cubic V<sub>3</sub>W<sub>5</sub> intermetallic [Im-3m, #229], substitutional molybdenum impurity at the tungsten site (next to 8 W), 1 of 20 replaced; r2SCAN-L (remark: doubtful: it includes the strain energy of another functional's geometry); substitution energy: -0.02 eV